Computed values

Crystal & Symmetry & Case & Functional & Remark & Result \\
\hline
ScCo2 & Fd-3m & on the lattice of UCo2 & PBEsol+SOC & - & electronic density of states near the Fermi level (within about 0.2 eV) 1.284 states/eV per atom; largest single-site spin moment (m_max) 0.912 μB; maximum on-site orbital magnetic moment (absolute value) 0.060 μB \\
Hf4TeSe3 & P1 & - & GGA-PBEsol & - & relative energy vs. C2 ordering -7.944 meV atom⁻¹ \\
TlRbK2Cl4 & P2/m & - & GGA-PBEsol & - & transverse elastic wave velocity in the polycrystal 1.650 km/s; Debye temperature from elastic constants 173.0 K \\
Co2Si & P63/mmc & - & LAK & - & electronic density of states near the Fermi level (within about 0.2 eV) 0.690 states/eV per atom \\
In4Al3Sb2As5 & R3m & (10-10)-plane biaxial strain: -1.6% & r²SCAN & - & length of lattice vector c 72.50 angstrom; theoretical density 5.030 g/cm³; average nearest-neighbour interatomic distance 2.556 angstrom; minimum first-shell distance around Al 2.427 angstrom; longest center-to-vertex distance in the Al coordination polyhedron 2.647 angstrom; strain perpendicular to the (10-10) plane 1.204 % \\
Mg6Zr3Sc5 & Amm2 & ordering with Amm2 symmetry, 50% of pairs unlike & GGA-PBEsol & - & volume 22.6 Å^3/atom \\
La3Cu3Sb4 & I-43d & (110)-plane biaxial strain: +1.5% & GGA-PBEsol & - & strong-absorption edge at α = 10 × 10⁴ cm⁻¹ 1.095 eV; reflectivity at 589 nm 54.42 %; refractive index at a wavelength of 589 nm 4.413; extinction coefficient k at 589 nm 3.070; refractive index at a wavelength of 193 nm 1.184; extinction coefficient k at 193 nm 2.232 \\
Cs2SnBrCl3I2 & Amm2 & - & GGA-PBEsol & - & formation energy from the elements -1.39 eV per atom \\
ScV2 & P6/mmm & (0001)-plane biaxial strain: +3% & r²SCAN & - & lattice constant a 4.657 angstrom; length of lattice vector c 2.720 angstrom; theoretical density 4.773 g/cm³; average nearest-neighbour interatomic distance 2.699 angstrom; minimum first-shell distance around V 2.689 angstrom; longest center-to-vertex distance in the V coordination polyhedron 3.013 angstrom \\
MgSc2ZrO & P4/mmm & - & HSE & - & electronic density of states near the Fermi level (within about 0.2 eV) 0.487 states/eV per atom \\
Mo2IrAg2Pt3 & Pmm2 & -3% [001] uniaxial strain, lateral dimensions fixed & r²SCAN & - & electronic density of states near the Fermi level (within about 0.2 eV) 0.846 states/eV per atom; energy relative to the unstrained structure 16.36 meV atom⁻¹; uniaxial stress σ (positive in tension) -12.03 GPa \\
V7Rh6 & R-3m & - & GGA-PBEsol & - & theoretical band-gap energy 0.00 eV \\
La4SiGeBr4 & P2/m & +2.4% shear deformation between [100] and [010] & EV93 & doubtful & effective mass of electrons 0.47 m₀ \\
RbTe & P-62m & under 2 GPa pressure & vdW-DF-C09 & - & theoretical E_g^dir 0.905 eV \\
ordered Cd0.25Zn0.75Te & I-42m & - & PET-OMAD-S+D3(BJ) (machine-learned potential) & - & G_VRH 20.90 GPa; Young's modulus E in the Hill approximation 55.12 GPa; C11 68.15 GPa; C12 42.15 GPa; C13 41.88 GPa; C33 67.16 GPa \\
CaAgZnSi2 & I-4m2 & - & r²SCAN & - & formation energy from the elements -0.34 eV per atom \\